Simulation summary

## In₂S₃ bilayer of the α-In₂Se₃ type, fourfold faces on the outside, going from AbBcA BaCcB to AbBcA CbAaC stacking by sliding, at 2 GPa vertical pressure, sites listed from the bottom up, capitals for anions
optB86b-vdW results
remark: not checked against measurements; a layer's own planes slip at some shifts, so it may keep its form only by symmetry
lattice constant a (taken from the isolated layer and kept fixed): 3.882 Å
change in the vacuum-to-vacuum electric potential difference, top minus bottom: -37.3 mV
switchable vertical polarization in 2D (half the absolute difference in areal dipole density between the two states): 0.165 pC/m

## bilayer of H-WSTe (S-W-Te from the bottom) sliding from AbA BcB to AbA CaC stacking, stacking written from the bottom layer up, anion sites capitalized
r2SCAN+rVV10 results
lattice constant a (taken from the isolated layer and kept fixed): 3.350 Å

## bilayer of SnSSe (S-Sn-Se from the bottom) sliding from AbC AbC to AbC BcA stacking, stacking written from the bottom layer up, anion sites capitalized
rev-vdW-DF2 results
remark: not checked against measurements
lattice constant a (taken from the isolated layer and kept fixed): 3.758 Å
change in the vacuum-to-vacuum electric potential difference, top minus bottom: 90.4 mV
switchable vertical polarization in 2D (half the absolute difference in areal dipole density between the two states): 0.400 pC/m

## bilayer of ZrSSe (S-Zr-Se from the bottom) on ZrSSe (Se-Zr-S from the bottom) sliding from AcB CbA to AcB AcB stacking, stacking written from the bottom layer up, anion sites capitalized
optB86b-vdW results
remark: not checked against measurements
lattice constant a (taken from the isolated layer and kept fixed): 3.708 Å

## antiparallel MgCl₂ (top)/SnS₂ (bottom) bilayer during a lateral shift from AbC AcB to AbC BaC stacking, stacking listed bottom to top, anions in uppercase, layers strained to a common in-plane lattice constant
DFT-LDA results
remark: not checked against measurements
unit-cell parameter: 3.598 Å
change in the vacuum-to-vacuum electric potential difference, top minus bottom: 7.6 mV
switchable vertical polarization in 2D (half the absolute difference in areal dipole density between the two states): 0.033 pC/m
energy barrier to interlayer sliding away from AbC AcB stacking: 11.30 meV per unit cell
energy barrier per unit area for interlayer sliding away from AbC AcB stacking: 1.008 meV Å⁻²
energy barrier to interlayer sliding away from AbC BaC stacking: 10.42 meV per unit cell

## a 4-layer stack of GaS in AbbA BaaB AbbA BaaB stacking, sites lettered from the bottom, anions in capitals
optB86b-vdW results
remark: not checked against measurements
lattice constant a (taken from the isolated layer and kept fixed): 3.592 Å
electrostatic potential offset between vacuum plateaus (top minus bottom): 0.0 mV
perpendicular 2D polarization P⊥ (positive from bottom to top): 0.000 pC/m

## 3-layer stack of α-In2Se3-type Ga2Se3 (fourfold side up) in AcBbA BaCcB CbAaC stacking, stacking written from the bottom layer up, anion sites capitalized
DFT-LDA results
remark: not checked against measurements
lattice constant a (taken from the isolated layer and kept fixed): 3.736 Å

## antiparallel bilayer of GaSe-type AlTe sliding from AbbA BaaB to AbbA CbbC stacking, stacking written from the bottom layer up, anion sites capitalized
rev-vdW-DF2 results
remark: not checked against measurements
lattice constant a (taken from the isolated layer and kept fixed): 4.087 Å